{"formula": "Fe2UO6", "sg": "P42/mnm, #136", "xc": "r2SCAN", "magnetic moment per atom [μB/atom]": 0.00}
{"formula": "ordered K0.5Na0.5LuO2", "sg": "R-3m, #166", "xc": "r²SCANh", "magnetic moment per atom [μB/atom]": 0.00}
{"formula": "Ni9O10", "sg": "C2/m, #12", "xc": "r²SCAN+U", "magnetic moment per atom [μB/atom]": 0.00}
{"formula": "LuY2Ni3Pb3", "sg": "Amm2, #38", "xc": "r2SCAN", "magnetic moment per atom [μB/atom]": 0.00}
{"formula": "NaVF3", "sg": "Cc, #9", "xc": "r²SCAN+U", "magnetic moment per atom [μB/atom]": 0.00}
{"formula": "Hf2ZrAu", "sg": "P42/mmc, #131", "xc": "r2SCAN", "magnetic moment per atom [μB/atom]": 0.00}
{"formula": "Na5LiBiAs", "sg": "P4/nmm, #129", "xc": "r²SCAN+rVV10", "magnetic moment per atom [μB/atom]": 0.00}
{"formula": "K4CuO4", "sg": "I4/m, #87", "xc": "r2SCAN", "magnetic moment per atom [μB/atom]": 0.11}
{"formula": "Li2BeSiS4", "sg": "I-4, #82", "xc": "r2SCAN", "magnetic moment per atom [μB/atom]": 0.00}
{"formula": "BaZrF6", "sg": "P63/m, #176", "xc": "r²SCAN+rVV10", "magnetic moment per atom [μB/atom]": 0.00}
{"formula": "LaVO4", "sg": "P6222, #180", "xc": "PBE", "magnetic moment per atom [μB/atom]": 0.00}
{"formula": "Mn4FeP3", "sg": "P6322, #182", "xc": "PBE", "magnetic moment per atom [μB/atom]": 0.00}
{"formula": "trirutile-type Li2TiF6", "xc": "r2SCAN", "magnetic moment per atom [μB/atom]": 0.00}
{"formula": "W2MnFe3", "sg": "P63/mmc, #194", "xc": "r2SCAN", "magnetic moment per atom [μB/atom]": 0.35}
{"formula": "thortveitite-type Mn2P2O7", "xc": "r²SCAN+U+rVV10", "magnetic moment per atom [μB/atom]": 0.00}
{"formula": "Li3InGe2", "sg": "I41/amd", "xc": "r2SCAN", "magnetic moment per atom [μB/atom]": 0.00}
{"formula": "TaO", "sg": "Pm-3m, #221", "xc": "PBE", "magnetic moment per atom [μB/atom]": 0.00}
{"formula": "SrCo3I8", "sg": "P-3m1, #164", "xc": "r²SCAN+U", "magnetic moment per atom [μB/atom]": 0.00}
{"formula": "PdSeS", "sg": "P212121, #19", "xc": "r²SCAN+rVV10", "magnetic moment per atom [μB/atom]": 0.00}
{"formula": "Li4Ca5C2", "sg": "I4/mmm, #139", "xc": "r²SCAN+rVV10", "magnetic moment per atom [μB/atom]": 0.00}
{"formula": "TaOsIrSi", "sg": "P63mc", "xc": "r2SCAN", "magnetic moment per atom [μB/atom]": 0.00}
{"formula": "PbAc2MnO6", "sg": "P21/c, #14", "xc": "HSE06", "magnetic moment per atom [μB/atom]": 0.00}
{"formula": "Ca3Ir4Si4", "sg": "I-43m, #217", "xc": "PBE", "magnetic moment per atom [μB/atom]": 0.00}
{"formula": "Li2FeBO4", "sg": "I212121, #24", "xc": "r²SCAN+U", "magnetic moment per atom [μB/atom]": 0.00}